Calculated properties

* monoclinic K2FeF6 [C2/m, #12]: r2SCAN+U E_hull 0.0 meV per atom, mass per unit volume 3.25 g/cm³
* LaRhZnGe2 [I-4m2]: r2SCAN La 5d electron count per atom (filled states) 2.2, normalized first moment of the occupied La 5d projected density of states about E_F -2.50 eV, La 4f electron count per atom (filled states) 0.2, normalized first moment of the occupied La 4f projected density of states about E_F -1.79 eV, Rh 4d electron count per atom (filled states) 8.5, normalized first moment of the occupied Rh 4d projected density of states about E_F -2.28 eV
* cubic Sc12Co6Bi [Im-3, #204]: r2SCAN σ_abs/V for a small spherical nanoparticle in water at λ = 400–700 nm 12 μm²/μm³, σ_abs/V for a small spherical nanoparticle in water at λ = 700–1350 nm 4.2 μm²/μm³
* monoclinic C7H9NO [P21/c, #14]: r2SCAN+rVV10 energy offset between the first and second valence bands 0.00 eV
* trigonal LiPbNpBr6 [P-31c, #163]: r2SCAN+rVV10 Np-projected spin moment magnitude from a calculation with spin-orbit coupling 3.62 μ_B, net μ_spin (SOC) 3.88 μB per formula unit
* Pd2BiSb [P-6m2]: r2SCAN DOS at E_F with SOC 0.45 per eV per atom
* monoclinic SrNiSi [P21/c, #14]: r2SCAN bulk modulus B 53 GPa
* cubic Rh2CrGa [Fm-3m, #225]: r2SCAN Ga 4p electron count per atom (filled states) 2.2, normalized first moment of the occupied Ga 4p projected density of states about E_F -4.05 eV
* monoclinic Cs3UCl7 [Cm, #8]: r2SCAN+U mean atomic volume 38.5 Å3/atom
* MgCu5Al7 [Imm2]: r2SCAN interband contribution to ε_2 at 3 eV 15, interband contribution to ε_2 at 5 eV 5.3
* ZrTiAu2Ge4 [P4mm]: r2SCAN reflectance (λ = 450 nm) 55 %, reflectance (λ = 550 nm) 61 %, reflectance (λ = 633 nm) 60 %, reflectance (λ = 650 nm) 60 %
* tetragonal SrPaNb2O8 [I-4, #82]: r2SCAN E_hull 56 meV per atom, cohesive energy of the solid 6.91 eV per atom, mass per unit volume 6.44 g/cm³, E_form (SOC) -3.266 eV per atom
* tetragonal TiNi9Zn2 [P4/mmm, #123]: r2SCAN reflectance (λ = 450 nm) 60 %, reflectance (λ = 550 nm) 65 %, reflectance (λ = 633 nm) 71 %, reflectance (λ = 650 nm) 72 %
* orthorhombic Mg5Ir3 [Cmmm, #65]: r2SCAN Ir 5d partial density of states at the Fermi level per eV per Ir atom 0.27
* orthorhombic Ta5NbRu6 [Immm, #71]: r2SCAN ρλ product along the least favorable axis 22.0 ×10⁻¹⁶ Ω m²
* tetragonal SrScAu [P4/nmm, #129]: r2SCAN plasma energy ħω_p 2.57 eV, root mean square (RMS) electron velocity on the Fermi surface 2.49 ×10⁵ m/s, resistivity–mean free path product (ρλ) 21.4 ×10⁻¹⁶ Ω m², lowest Drude plasma frequency 1.72 eV, maximum Drude plasma frequency 2.90 eV, figure of merit ρλ along the optimal transport axis 16.8 ×10⁻¹⁶ Ω m²